PtPdSi2 (space group Pmc21, No. 26), (010)-oriented surface, 12.2 Å thin film by PBE => mean nearest-neighbour (NN) spacing 2.423 Å, extent of the slab's atomic coordinates along the surface normal 10.95 Å, shortest interatomic distance 2.392 Å